When a surface O atom (bonded to H and 2 Zn, and to Pt of the adsorbate; donating an H bond to O; 0.1 Å below the adsorbate-free surface's top heavy atom) beside intact adsorbed Pt(MeCp)Me3 on a-InGaZnO<sub>4</sub> (6.9 OH/nm²) (0.86 nm⁻² coverage) is calculated with r2SCAN+rVV10 (remark: one small patch, and a learned potential made the glass; the surface is metastable, as it has a lower form; partly dissociated, with a bond stretched by over 18%; a bond of the surface opens), the d_O-H is 0.99 angstrom, the length of the shortest oxygen–zinc bond is 1.97 angstrom, the d<sub>max</sub>(O–Zn) is 2.02 angstrom, the interatomic distance of the O-Pt bond (substrate to adsorbate) is 2.24 angstrom and the H···O distance as donor D in D–H···O is 1.85 angstrom. When a surface O atom (bonded to H and 3 Hf; 3.3 Å below the adsorbate-free surface's top heavy atom) beside reacted HBr (split into Br (on Hf) and H (on O)) on amorphous HfO<sub>2</sub> with 6.7 F atoms/nm² (0.84 nm⁻² coverage) is calculated with r2SCAN+rVV10 (remark: one small patch, and a learned potential made the glass; the surface is metastable, as it has a lower form; other products may be lower), the d_O-H is 0.97 angstrom, the length of the shortest oxygen–hafnium bond is 2.21 angstrom and the d<sub>max</sub>(O–Hf) is 2.42 angstrom. When a surface O atom (bonded to H and 2 Ti; 1.2 Å below the adsorbate-free surface's top heavy atom) beside intact adsorbed SiF4 on hydroxylated anatase TiO<sub>2</sub>(001) surface (4.7 terminal OH/nm²) (0.78 nm⁻² coverage) is calculated with r2SCAN+rVV10 (remark: the real surface's full reconstruction is left out), the d_O-H is 0.97 angstrom, the length of the shortest oxygen–titanium bond is 1.89 angstrom and the d<sub>max</sub>(O–Ti) is 2.16 angstrom. When a surface O atom (bonded to H and Ga, and to Sn of the adsorbate; donating an H bond to O; 0.5 Å below the adsorbate-free surface's top heavy atom) beside the adsorbed product of the step O-Sn(NMe2)3* + H2O → O-Sn(NMe2)2(OH)* + HNMe2 (earlier: Sn(NMe2)4 binds at O-H and loses NMe2 as HNMe2) on β-phase Ga<sub>2</sub>O<sub>3</sub> (010) facet with a hydroxyl layer of 5.8 terminally bound and 5.8 bridge-bonded OH per nm² (0.73 nm⁻² coverage) is calculated with r2SCAN+rVV10 (remark: the product may have lower forms), the d_O-H is 0.99 angstrom, the d_O-Ga is 1.95 angstrom, the interatomic distance of the O-Sn bond (substrate to adsorbate) is 2.11 angstrom and the H···O distance as donor D in D–H···O is 1.72 angstrom. We ran r2SCAN+rVV10 on a surface O atom (bonded to 2 H and Ga; donating 2 H bonds to O; level with the adsorbate-free surface's top heavy atom) beside reacted hexafluoroacetylacetone (enol) (split into C5HF6O2 (with no bond to the surface) and H (on O)) on GaN(0001) with 75% OH and 25% H<sub>2</sub>O on the top-layer Ga sites (0.95 nm⁻² coverage) (remark: the slab has an unscreened polarization field; the surface is metastable, as it has a lower form; other products may be lower) and found that its d_O-H is 1.03 angstrom, its d_O-Ga is 1.91 angstrom and its shortest donated H-bond distance d(H···O) is 1.45 angstrom. We ran r2SCAN+rVV10 on an O atom (bonded to H and Si, and to Ir of the surface; donating an H bond to O) of intact adsorbed SiMe3(OH) on Ir(111) with a quarter monolayer of O adsorbed at fcc hollows in a (2×2) pattern (0.98 nm⁻² coverage) and found that its d_O-H is 0.97 angstrom, its d_O-Si is 1.71 angstrom, its distance from adsorbate O to the bonded surface Ir atom is 2.20 angstrom, its H···O distance as donor D in D–H···O is 2.09 angstrom and its vertical position with respect to the top non-H surface atom prior to adsorption is 1.0 angstrom. We ran r2SCAN+rVV10 on an O atom (in OH; bonded to H, and to 3 La of the surface; donating an H bond to O) of reacted H2O2 (split into 2 × OH (on La)) on adsorbate-free hexagonal La<sub>2</sub>O<sub>3</sub>(0001) (0.83 nm⁻² coverage) (remark: other products may be lower) and found that its d_O-H is 0.98 angstrom, its shortest adsorbate–surface O–La distance is 2.33 angstrom, its longest adsorbate–surface O–La bond is 2.64 angstrom, its H···O distance as donor D in D–H···O is 1.67 angstrom and its vertical position with respect to the top non-H surface atom prior to adsorption is 0.5 angstrom. When a surface O atom (bonded to H and Zn, and to In of the adsorbate; donating an H bond to O; 0.6 Å above the adsorbate-free surface's top heavy atom) beside the adsorbed product of the step O-InEt2* + H2O → O-InEt(OH)* + C2H6 (earlier: InEt3 binds at O-H and loses Et as C2H6) on hydroxylated w-ZnO(0001) with a bridging OH coverage of 5.6 nm⁻² (0.92 nm⁻² coverage) is calculated with r2SCAN+rVV10 (remark: the slab has an unscreened polarization field; the product may have lower forms), the d_O-H is 0.97 angstrom, the d_O-Zn is 1.99 angstrom, the interatomic distance of the O-In bond (substrate to adsorbate) is 2.16 angstrom and the H···O distance as donor D in D–H···O is 2.23 angstrom. When an O atom (bonded to 2 H, and to Cu of the surface) of intact adsorbed H2O on bare Cu(100) slab (0.99 nm⁻² coverage) is calculated with r2SCAN+rVV10, the d_O-H is 0.97 angstrom, the distance from adsorbate O to the bonded surface Cu atom is 2.18 angstrom and the vertical position with respect to the top non-H surface atom prior to adsorption is 2.3 angstrom. When a surface O atom (bonded to H and Si, and to Ga of the adsorbate; donating an H bond to O; 0.1 Å below the adsorbate-free surface's top heavy atom) beside the adsorbed product of the step O-GaCl2* + H → O-GaCl* + HCl (earlier: GaCl3 monomer binds at O-H and loses Cl as HCl) on α-cristobalite SiO2(101) with 4.9 single silanols per nm² (coverage 0.61 per nm²) is calculated with r2SCAN+rVV10 (remark: the product may have lower forms), the d_O-H is 0.97 angstrom, the d_O-Si is 1.68 angstrom, the interatomic distance of the O-Ga bond (substrate to adsorbate) is 2.16 angstrom and the H···O distance as donor D in D–H···O is 2.29 angstrom. When a surface O atom (bonded to H and 3 Y; 0.6 Å below the adsorbate-free surface's top heavy atom) beside reacted acetic acid (split into C2H3O2 (on Y) and H (on O)) on (111) facet of Y<sub>2</sub>O<sub>3</sub> in the bixbyite structure, hydroxylated to 3.1 bridging OH per nm² (0.52 nm⁻² coverage) is calculated with r2SCAN+rVV10 (remark: other products may be lower), the d_O-H is 0.96 angstrom, the length of the shortest oxygen–yttrium bond is 2.35 angstrom and the d<sub>max</sub>(O–Y) is 2.48 angstrom. We ran r2SCAN+rVV10 on an O atom (bonded to H and C) of intact adsorbed HCOOH on clean GaAs(110) (0.74 nm⁻² coverage) and found that its d_O-H is 1.00 angstrom, its d_O-C is 1.30 angstrom and its vertical position with respect to the top non-H surface atom prior to adsorption is 2.5 angstrom.